compound & case & theory & d$_{av}$(Pd–N_amine) [angstrom] & average Pd–O(hydroxide) bond length [angstrom] & mean palladium–oxygen distance for inner-sphere water ligands [angstrom] & number of H-bonds donated to outer-shell waters & number of HOH···solute hydrogen bonds from the outer waters \\
\hline
aqueous [Pd(NH2OH)(OH)(H2O)2]⁺ & square planar, singlet, ligand bound by 1 amine N, protonated at O on N; ligand, in any protonation state: hydroxylamine & B3LYP-D4/C-PCM with 12 explicit outer waters & 2.023 & 1.998 & 2.085 & 7 & 3 \\